Calculations on SiCl2 adsorbed on bare C54-TiSi2(001) (coverage 0.64 per nm², reacted: split into Si (on Si and Ti) and 2 × Cl (on Ti), 2 Si-Cl bonds opened) with optB88-vdW (remark: not checked against measurements; the thin slab distorts; the surface is metastable, as it has a lower form; other products may be lower) yield a reactive adsorption energy from the gas (negative if exothermic) of -4.35 eV.
Calculations on the wet-etch step in which aqueous OH⁻ breaks the Si-O bond of the SiO2 cluster model Si(OH)3-OSiH3 (plus 3 explicit H2O, etchant conc. 1 M, proceeding associatively) with r2SCAN-D4/SMD//B3LYP-D4 (remark: this method missed its lab check) yield a Gibbs energy barrier at 25 °C (largest rise from the reactants or any minimum reached first) of 57.9 kJ/mol and a log10 of the Eyring rate per bond in s⁻¹ (25 °C, 1 mol/L of etchant) of 2.7.
Calculations on the removal of one surface atom as RuO2F2(g) on Ru(0001)-(2×2)-O (0.25 ML, hcp sites) after adsorption of 23.8 F/nm² (in-plane supercell area: 1.01 nm2) with r2SCAN+rVV10 (remark: not checked against measurements; a rebuilt layer, which a real surface needn't reach; an upper bound) yield a removal energy (at the easiest site found, with any ligands taken from the surface) of 3.83 eV.
Calculations on the elementary step SiH3Cl* → SiH3* + Cl* on the Si-terminated (210) surface of TiSi (cell with b < c < a) with rev-vdW-DF2 (remark: this method missed its lab check) yield an activation barrier from the adsorbed reactant of 0.05 eV and an energy of the transition state relative to the gas-phase reactant of -1.40 eV.
With ωB97M-V/SMD//B3LYP-D4, we obtain for the second intermediate in the aqueous cleavage of the Ge-O bond of Ge(OH)2F-OSiH3 (a cluster model of SiGe's oxide) by acid hydrolysis with H3O⁺ (3 further explicit waters, etchant at 1 mol/L, associative path; at this point: adduct) a Ge-O Wiberg bond order (bond to the leaving group) of 0.36, an intrinsic atomic orbital charge on the central Ge of 1.80 e and an intrinsic atomic orbital charge on the leaving O of -0.82 e.
Calculations on the reaction O-H* + SiH4 → O-SiH3* + H2 (first ligand exchange) on α-cristobalite SiO2(101) with 4.9 single silanols per nm² (1.63 nm² cell) with ωB97M-V//r2SCAN+rVV10 with a CCSD(T) cluster correction (remark: not checked against measurements) yield an adsorption energy before reaction (negative if bound) of -0.24 eV, a reaction energy (from the separated reactants to the separated products) of -0.92 eV, a reaction energy (from the separated reactants to the adsorbed products, before desorption) of -0.98 eV and a desorption energy of the gaseous product of 0.06 eV.
Calculations on Zr_In at the ISF on the (111) plane in indium monophosphide (InP) (F-43m) (charge state +1) with PBEsol on rescaled r2SCAN geometries (VASP) (remark: not checked against measurements; uncertain by about 0.005 eV from the potential step across the fault) yield a segregation energy (on the site nearest the fault plane, negative if bound, from the side of the polar fault on which the guest's energy is lower) of -0.077 eV.
Calculations on a Ge atom (in GeH; bonded to H, and to 3 Co of the surface) of reacted GeH4 (split into GeH (on Co) and 3 × H (on Co)) on uncovered (0001) face of cobalt (adsorbate coverage of 1.19 per nm²) with PBEsol ΔSCF on r2SCAN+rVV10 geometries (remark: its lab check passed, but had no case like this; a 3p hole stands in for the 3d one; other products may be lower) yield a core-level Ge 3d5/2 binding energy (from the Fermi level, calibrated to one measured line) of 29.03 eV.